Compound	System	Theory	Mean bond length ⟨d(Hf–N)⟩ [angstrom]	Mean bond length ⟨d(Hf–C)⟩ [angstrom]	Shortest non-bonded C...H distance between molecules [angstrom]	Shortest intermolecular hydrogen–hydrogen contact distance [angstrom]	Shortest intermolecular carbon–carbon contact distance [angstrom]
solid Hf(C14H20NSi2)(NMe2) (C14H20NSi2 has SMILES C[Si](C)([N-][Si](C)(C)[c-]1cccc1)[c-]1cccc1)	molecular solid in P21/c, primitive cell of 4 formula units, assumed to pack like the corresponding zirconium compound	rev-vdW-DF2	2.110	2.520	2.68	2.11	3.51